Crystal & Symmetry & Case & Theory & Ionization energy [eV] & observed \\
\hline
(11-20) rhombohedral AlBiS2 surface & R-3m & film thickness 10.5 Å & r²SCAN+SOC & 5.26 & - \\
Ba2MgH6 & Fm-3m & (111) surface, 13.8 Å film & TASK & 3.97 & - \\
(001) monoclinic FrAlPo2 surface & C2/c & film thickness 12.3 Å & DFT-PBEsol & 4.63 & - \\
(010) monoclinic Ca2LaTaO6 surface & C2/m & film thickness 11.7 Å & HISS & 6.84 & - \\
(100) tetragonal Na4InBr5 surface & I4/m & film thickness 14.4 Å & N12 & 4.10 & - \\
(101) tetragonal Ba3Y2O6 surface & I4/mmm & film thickness 12.8 Å & DFT-r2SCAN & 4.15 & - \\
(010) monoclinic Pb3CdSSe3 surface & Cm & film thickness 4.2 Å & DFT-PBEsol & 4.94 & - \\
Ag2GeS3 & Imm2 & (100) surface, 7.6 Å film & DFT-r2SCAN & 5.84 & - \\
(11-20) rhombohedral ZnSe surface & R3m & film thickness 6.0 Å & HSEsol & 6.50 & ZnSe (F-43m): ionisation energy = 6.7 eV (approximate) \\
CdCl2-type CdBr2 & R-3m & 2D form, layer count 3 & HSE06@PBE & 7.97 & - \\
(110) monoclinic PbCO2Cl surface & C2/m & film thickness 8.3 Å & DFT-HSE06 & 7.52 & - \\
(11-20) rhombohedral AgAsO3 surface & R-3 & film thickness 9.8 Å & DFT-PBEsol & 6.31 & - \\